Formula & Symmetry & Case & Method & Electron affinity [eV] \\
\hline
rhombohedral AlLaO₃(11-20) surface & R-3c & 8.0 Å slab & PBE+D3 & 2.4 \\
As₂Ga₃N(11-20) surface & P3m1 & 3.7 Å slab & PBE & 3.2 \\